* HfPtSe4 [C2/m, No. 12], biaxially strained by -1.6% in the (100) plane: r²SCAN+D3(BJ) elastic strain energy 5.096 meV per atom, half-trace of the in-plane stress tensor (compression negative) -2.119 GPa
* Ba2ZrTiO6 [P4/mmm], +2.4% uniaxial strain along [100], other dimensions held: PET-OMAD-S (machine-learned potential) elastic strain energy 6.942 meV per atom, uniaxial stress σ (positive in tension) 6.664 GPa
* ordered Si0.5Ge0.5O2 [I41md, No. 109], uniaxial strain ε = +1% along [001]: DFT (r2SCAN) elastic strain energy 1.441 meV per atom, uniaxial stress σ (positive in tension) 5.364 GPa
* ordered Mg0.875Zn0.125O [P2/m, No. 10], +2.4% shear, axes [100] and [010]: rigid-ion Morse (force field) elastic strain energy 1.755 meV per atom, shearing stress 2.475 GPa
* monoclinic WO3 [P21/c, No. 14], uniaxial strain ε = -1.6% along [001]: SevenNet-0 (machine-learned potential) (remark: doubtful) elastic strain energy 1.526 meV per atom, uniaxial stress σ (positive in tension) -1.951 GPa
* CoNiSi4 [R-3m, No. 166], biaxially strained by -1% in the (10-10) plane: SevenNet-l3i5 (machine-learned potential) elastic strain energy 1.542 meV per atom, half-trace of the in-plane stress tensor (compression negative) -1.903 GPa
* ordered Ge0.25Si0.75O2 [C2, No. 5], -2.4% strain along [100], no Poisson relaxation: rigid-ion Morse (force field) elastic strain energy 1.176 meV per atom, uniaxial stress σ (positive in tension) -1.074 GPa
* Mn2CoNiGe2 [P-6m2, No. 187], biaxially strained by -0.5% in the (0001) plane: PET-OMat-S (machine-learned potential) elastic strain energy 0.691 meV per atom, half-trace of the in-plane stress tensor (compression negative) -1.800 GPa